[r2SCAN+SOC] ordered Hf0.5Ti0.5Ge (space group No. 10): formation energy per atom = -0.5 eV/atom
[PET-OMat-S (machine-learned potential)] LaZnAl (space group No. 44): formation energy per atom = -0.4 eV/atom
[PBEsol] Ce2O2Te (cerium oxytelluride) (space group No. 164): formation energy per atom = -2.8 eV/atom
[r2SCAN] LaYTl2Te4 (space group No. 10): formation energy per atom = -1.3 eV/atom
[OFR2] Sc2HfP2 (space group No. 71): formation energy per atom = -1.1 eV/atom
[N12] Ru3PtAl4 (space group No. 47): formation energy per atom = -0.8 eV/atom
[r2SCAN+D3(BJ)] Y3CuO6 (space group No. 10) (remark: doubtful: it includes the strain energy of another functional's geometry): formation energy per atom = -3.1 eV/atom
[r2SCAN+SOC] Ca4BiTeSBr (space group No. 119): formation energy per atom = -1.8 eV/atom
[HSE06] ordered VNiGe0.5Si0.5 (space group No. 99) (remark: doubtful: it includes the strain energy of another functional's geometry): formation energy per atom = -0.4 eV/atom
[PBEsol] NiCo3 (space group No. 47): formation energy per atom = 0.0 eV/atom
[r2SCAN+rVV10] BiSb3Se4Te2 (space group Pm): formation energy per atom = -0.2 eV/atom
[MS-PBEl] ZrMoSi2 (space group No. 11): formation energy per atom = -0.5 eV/atom
[PBEsol] CaPbHf2O6 (space group No. 44): formation energy per atom = -3.1 eV/atom
[MACE-MPA-0 (machine-learned potential)] MgAuO2 (space group No. 12): formation energy per atom = -1.2 eV/atom
[MS-B86bl] Ir3CuAl4 (space group P4/mmm) (remark: doubtful: it includes the strain energy of another functional's geometry): formation energy per atom = -0.8 eV/atom
[HSE06] WZr2TiN2 (space group No. 38) (remark: doubtful: it includes the strain energy of another functional's geometry): formation energy per atom = -1.0 eV/atom
[r2SCAN+D3(BJ)-ATM] Mg2BeSe3 (space group Cc): formation energy per atom = -1.2 eV/atom
[GAM] RuZnGa2 (space group P4/mmm): formation energy per atom = -0.3 eV/atom
[HSE06] Zr8Co2NiPd (space group P422): formation energy per atom = -0.2 eV/atom
[MACE-MPA-0 (machine-learned potential)] CaIr2C2 (space group No. 70): formation energy per atom = 0.0 eV/atom
[LDA] HfZrPtTe6 (space group P3m1): formation energy per atom = -0.7 eV/atom
[MACE-MPA-0 (machine-learned potential)] RbNa2AuO2 (space group No. 58): formation energy per atom = -1.2 eV/atom
[HSE06] Sr2SiO4 (strontium orthosilicate) (space group No. 11): formation energy per atom = -3.1 eV/atom [experimental value: Sr2SiO4 (phase not stated): formation enthalpy = -2304.5 kJ/mol, or -3.4121 eV/atom (298 K)]
[vdW-DF-C09] Cs4In4PoTe3 (space group No. 107): formation energy per atom = -0.7 eV/atom